DFT results

r²SCAN gives BaPt2Zn3 [Cmcm] an absorption of a small sphere in water (400 to 700 nm) of 22 μm²/μm³ and an absorption of a small sphere in water (700 to 1350 nm) of 5.3 μm²/μm³.
r²SCAN predicts that IrNb2V [Ama2] has an absorption of a small sphere in water (400 to 700 nm) of 9.9 μm²/μm³ and an absorption of a small sphere in water (700 to 1350 nm) of 2.9 μm²/μm³.
r²SCAN gives AgBa3O9Te2 [P-3m1] an absorption of a small sphere in water (400 to 700 nm) of 8.7 μm²/μm³ and an absorption of a small sphere in water (700 to 1350 nm) of 15 μm²/μm³.
r²SCAN+rVV10 predicts that Ba2InPPb [P2_1/m] has an absorption of a small sphere in water (400 to 700 nm) of 17 μm²/μm³ and an absorption of a small sphere in water (700 to 1350 nm) of 4.2 μm²/μm³.
r²SCAN gives Nb2GeSiSb2 [P-4m2] an absorption of a small sphere in water (400 to 700 nm) of 5.7 μm²/μm³ and an absorption of a small sphere in water (700 to 1350 nm) of 2.6 μm²/μm³.
r²SCAN predicts that GaPdSrZn2 [Imm2] has an absorption of a small sphere in water (400 to 700 nm) of 29 μm²/μm³ and an absorption of a small sphere in water (700 to 1350 nm) of 4.5 μm²/μm³.
r²SCAN predicts that AgHf2Zn [P4mm] has an absorption of a small sphere in water (400 to 700 nm) of 11 μm²/μm³ and an absorption of a small sphere in water (700 to 1350 nm) of 4.8 μm²/μm³.
r²SCAN gives CuGa2Se4 [P-42m] an absorption of a small sphere in water (400 to 700 nm) of 3.7 μm²/μm³ and an absorption of a small sphere in water (700 to 1350 nm) of 14 μm²/μm³.
r²SCAN+rVV10 predicts that ClH6N2Zn [C2/c] has an absorption of a small sphere in water (400 to 700 nm) of 1.4 μm²/μm³ and an absorption of a small sphere in water (700 to 1350 nm) of 13 μm²/μm³.
r²SCAN gives SrRu2Al10 [Cmcm] an absorption of a small sphere in water (400 to 700 nm) of 9.5 μm²/μm³ and an absorption of a small sphere in water (700 to 1350 nm) of 4.0 μm²/μm³.
r²SCAN gives IrN2RhSr2 [Pmmm] an absorption of a small sphere in water (400 to 700 nm) of 27 μm²/μm³ and an absorption of a small sphere in water (700 to 1350 nm) of 5.9 μm²/μm³.
r²SCAN+rVV10 predicts that LaOSbSe2 [P4/nmm] has an absorption of a small sphere in water (400 to 700 nm) of 23 μm²/μm³ and an absorption of a small sphere in water (700 to 1350 nm) of 3.6 μm²/μm³.
r²SCAN gives Mo4Ti2V5 [C2/m] an absorption of a small sphere in water (400 to 700 nm) of 11 μm²/μm³ and an absorption of a small sphere in water (700 to 1350 nm) of 4.0 μm²/μm³.
r²SCAN predicts that In2Pd8Sc [C2/m] has an absorption of a small sphere in water (400 to 700 nm) of 16 μm²/μm³ and an absorption of a small sphere in water (700 to 1350 nm) of 5.2 μm²/μm³.
r²SCAN predicts that NiRh5Sc6 [Immm] has an absorption of a small sphere in water (400 to 700 nm) of 22 μm²/μm³ and an absorption of a small sphere in water (700 to 1350 nm) of 6.3 μm²/μm³.
r²SCAN gives Ca2PdRh3Sn4 [P-4m2] an absorption of a small sphere in water (400 to 700 nm) of 31 μm²/μm³ and an absorption of a small sphere in water (700 to 1350 nm) of 5.5 μm²/μm³.
r²SCAN predicts that Ca2Ga9Ru5 [I4/mmm] has an absorption of a small sphere in water (400 to 700 nm) of 13 μm²/μm³ and an absorption of a small sphere in water (700 to 1350 nm) of 4.0 μm²/μm³.
r²SCAN+rVV10 gives Bi4Rh2Sr3 [C2/m] an absorption of a small sphere in water (400 to 700 nm) of 18 μm²/μm³ and an absorption of a small sphere in water (700 to 1350 nm) of 5.7 μm²/μm³.
r²SCAN gives MgPdPt6 [P4/mmm] an absorption of a small sphere in water (400 to 700 nm) of 14 μm²/μm³ and an absorption of a small sphere in water (700 to 1350 nm) of 2.6 μm²/μm³.
r²SCAN predicts that BaNiP [P2_1/c] has an absorption of a small sphere in water (400 to 700 nm) of 20 μm²/μm³ and an absorption of a small sphere in water (700 to 1350 nm) of 4.3 μm²/μm³.
r²SCAN gives Pd2AuIn [Pmma] an absorption of a small sphere in water (400 to 700 nm) of 22 μm²/μm³ and an absorption of a small sphere in water (700 to 1350 nm) of 5.5 μm²/μm³.
r²SCAN predicts that PtRu2W [P4/mmm] has an absorption of a small sphere in water (400 to 700 nm) of 6.9 μm²/μm³ and an absorption of a small sphere in water (700 to 1350 nm) of 2.2 μm²/μm³.
r²SCAN gives Ga2RhSr [Cmcm] an absorption of a small sphere in water (400 to 700 nm) of 29 μm²/μm³ and an absorption of a small sphere in water (700 to 1350 nm) of 5.3 μm²/μm³.
r²SCAN gives CaAgIn [Imm2] an absorption of a small sphere in water (400 to 700 nm) of 23 μm²/μm³ and an absorption of a small sphere in water (700 to 1350 nm) of 4.5 μm²/μm³.